{"formula": "monoclinic Zn2Se3O8", "sg": "C2/c", "xc": "r2SCAN shifted to the HSE06 gap", "RI (long-wavelength limit)": 1.87, "optical permittivity ε_opt": 3.51, "index of refraction at 589 nm": 1.91, "long-wavelength refractive-index anisotropy": 0.174, "Δn(589 nm)": 0.196, "Abbe no.": 33}
{"formula": "monoclinic RbTlSe", "sg": "P2_1/m", "xc": "r2SCAN+rVV10", "Bader volume averaged over Rb sites [Å^3]": 29.7, "Bader volume averaged over Tl sites [Å^3]": 38.1, "Bader volume averaged over Se sites [Å^3]": 40.9}
{"formula": "tetragonal TiPt7", "sg": "I4/mmm", "xc": "r²SCAN", "first-neighbor distance r(Pt–Pt) [Å]": 2.73, "Ti–Pt nearest-neighbor distance [Å]": 2.73}
{"formula": "tetragonal lanthanum oxide iodide", "sg": "P4/nmm", "xc": "r2SCAN shifted to the HSE06 gap + SOC", "RI (long-wavelength limit)": 2.10, "optical permittivity ε_opt": 4.40, "index of refraction at 589 nm": 2.16, "long-wavelength refractive-index anisotropy": 0.080, "Δn(589 nm)": 0.087, "Abbe no.": 27}